DFT results

| compound | method | shortest nearest-neighbour distance across the interface [Å] | interface dipole potential [eV] |
|---|---|---|---|
| indium arsenide (111)A with an YGa2(0001) overlayer | r2SCAN+rVV10 | 2.66 | -1.09 |